First-principles data

We ran r²SCAN+rVV10 on ordered Mo0.25W0.75O3 in Cm and found that its mean separation ⟨d⟩ between molybdenum and its 4 closest neighbors is 1.841 angstrom and its mean separation ⟨d⟩ between tungsten and its 4 closest neighbors is 1.853 angstrom.

We ran r²SCAN+D3(BJ) on Mo2W2ReS9Te in Cm and found that its mean separation ⟨d⟩ between molybdenum and its 4 closest neighbors is 2.410 angstrom and its mean separation ⟨d⟩ between tungsten and its 4 closest neighbors is 2.398 angstrom.